DFT results

Sn at the fcc Ir Σ7 (321)[-111] symmetric tilt GB, substituting for Ir 2.5 Å from the boundary plane, one solute atom per 0.83 nm² by DFT (r2SCAN) (remark: this method missed its lab check) → ΔE_seg (bulk Ir substitutional reference, negative = exothermic segregation) -0.22 eV
Cu at the Ir/α-Al₂O₃ coincidence phase boundary, (111) plane of Ir against the Al-terminated (0001) plane of α-Al₂O₃, one solute atom per 0.77 nm², matched at 3:1 surface cells, rotated by 30°, Al2O3 strained by -1.1% and -1.1% by DFT (PBEsol) (remark: not checked against measurements; an idealized interface, with no sites tried inside the Al2O3; the cell's two interfaces act on each other across the thin layer) → E_seg at the most favorable segregation site, relative to a substitutional site in bulk Ir (negative if bound) -0.37 eV